(101)-oriented α-cristobalite SiO₂ with 4.9 single surface silanol groups per square nanometer, etch step (*O)3SiF + HF(g) → (*O)2SiF2 + *OH (HF breaking the Si-O back bond; biaxially strained by +4%), 1.76 nm² surface cell / RPBE//r2SCAN+rVV10 (remark: not checked against measurements) / energy change on adsorption of the intact reactant (negative if bound): -0.42 eV / reaction energy from separated reactants to product: 0.23 eV / E(product) − E(separated reactants) at the best site found: 0.02 eV